DFT results

Within DFT-r2SCAN, hexagonal Sn2PtRhMg4 (P-6m2) is found to have a 450 nm reflectance of 46 %, a 550 nm reflectance of 49 %, a 633 nm reflectance of 52 % and a 650 nm reflectance of 52 %. Within DFT-r2SCAN, hexagonal GaMnTaC (P63mc) is found to have a 450 nm reflectance of 49 %, a 550 nm reflectance of 52 %, a 633 nm reflectance of 51 % and a 650 nm reflectance of 51 %.